Co2FeO4 (Fd-3m): theory against experiment

Net moment
- calculated, RPBE: 0.571 μB/atom
- calculated, DFT (PBEsol): 0.571 μB/atom
- calculated, DFT (PBE): 0.571 μB/atom
- calculated, rSCAN: 1.365 μB/atom
- calculated, r2SCAN meta-GGA: 0 μB/atom
- expt.: 0.14 μB (saturation moment per atom, spinel, 0 K)
- expt.: 0.143 μB (saturation moment per atom, spinel)

Lattice constant a
- calculated, DFT (PBEsol): 8.059 Å
- calculated, DFT (PBE): 8.143 Å
- expt.: 8.2 Å (spinel)